DFT results

Within DFT-r2SCAN, the Pd adatom on Pd-terminated Fe2P-type Pd2Si(10-11) (ideal cut, lowest-energy termination) (remark: not checked against measurements; the crystal distorts easily, so it may depend on the cell; the path runs obliquely to this direction) is found to have an abs(ν‡), imaginary mode at the transition state, across [010] of 0.7 THz. the Si adatom on Si-terminated fluorite CoSi2(311) (ideal cut, lowest-energy termination) was studied in DFT-r2SCAN (remark: not checked against measurements; this ideal face wouldn't be stable in equilibrium), where its abs(ν‡), imaginary mode at the transition state, across [0-11] equals 2.7 THz.